Calculated properties

Q: What does r²SCAN give for a (101)-oriented surface of Ca3 Ga2 O12 Te2 (I4̄2d, No. 122) (remark: may be polar)?
A: The surface energy σ is 1.2 J/m^2.